Within GGA-PBEsol, tetragonal YScGa₂O₄Se₂ (#107) (remark: doubtful) is found to have a static relative permittivity of 14.0.
rhombohedral AuAgF₆ (#148) was studied in GGA-PBEsol (remark: doubtful), where its static relative permittivity equals 18.0.
hexagonal LiICl₂ (#194) was studied in GGA-PBEsol (remark: doubtful), where its static relative permittivity equals 12.4.
Within r2SCAN meta-GGA, monoclinic ordered Cd₀.₅Zn₀.₅S₀.₇₅Se₀.₂₅ (#6) (keeping the Mg₂Zn₂S₃Se lattice) is found to have a static relative permittivity of 8.4.
trigonal BaV₂PdO₈ (#147) was studied in r2SCAN+D3(BJ)-ATM, where its static relative permittivity equals 11.3.
rhombohedral NaLaLiInCl₆ (#146) was studied in GGA-PBEsol, where its static relative permittivity equals 12.3.
Within GGA-PBEsol, orthorhombic Li₂ZnCl₂Br₂ (#65) is found to have a static relative permittivity of 11.7.
trigonal B₆NP₅ (#156) was studied in GGA-PBEsol (remark: doubtful), where its static relative permittivity equals 10.6.
rhombohedral PdPbF₆ (#148) (+2% equibiaxial strain in (0001), other strain components zero) was studied in r2SCAN meta-GGA, where its static relative permittivity equals 10.0.
Within r2SCAN meta-GGA, monoclinic ScBiO₃ (#9) (-1.5% (100) biaxial strain) is found to have a static relative permittivity of 38.7.
Within r2SCAN+D3(BJ)-ATM, rhombohedral CdCN₂ (#166) is found to have a static relative permittivity of 10.8.
monoclinic BaSrZnB₂O₆ (#8) was studied in GGA-PBEsol, where its static relative permittivity equals 14.6.
Within r2SCAN+D3(BJ), Si3GeN4 (Pm) is found to have a static relative permittivity of 8.2.
rhombohedral ordered MgIn₁.₅Ga₀.₅O₄ (#166) was studied in r2SCAN+D4, where its static relative permittivity equals 9.4.
monoclinic Li₂MgGeSe₂S₂ (#5) was studied in r2SCAN meta-GGA, where its static relative permittivity equals 7.0.
monoclinic Sr₂TaNbO₇ (#8) (-1.5% (001) biaxial strain) was studied in GGA-PBEsol, where its static relative permittivity equals 9.9.
cubic Zn₂SiS₄ (#227) was studied in r2SCAN meta-GGA (remark: doubtful), where its static relative permittivity equals 18.2.
Mg3Te2S (Cc) (-0.75% biaxial strain in the (001) plane) was studied in r2SCAN meta-GGA, where its static relative permittivity equals 7.2.
tetragonal SrGaAlS₄ (#125) was studied in r2SCAN meta-GGA, where its static relative permittivity equals 8.4.
cubic Ba₂ScAuO₆ (#225) was studied in r2SCAN meta-GGA, where its static relative permittivity equals 22.9.
Within GGA-PBEsol, orthorhombic GaNbO₄ (#30) is found to have a static relative permittivity of 26.6.
Within GGA-PBEsol, hexagonal CsAcTe₂ (#194) is found to have a static relative permittivity of 11.9.
Within GGA-PBEsol, brookite (TiO₂) (-1.6% uniaxial deformation along [001]) is found to have a static relative permittivity of 63.1. Experimentally, unstrained TiO2 (brookite, Pbca) has a static permittivity of 78 (298 K, at 1 MHz).
Within GGA-PBEsol, CsYTe2 (P63/mmc) is found to have a static relative permittivity of 13.0.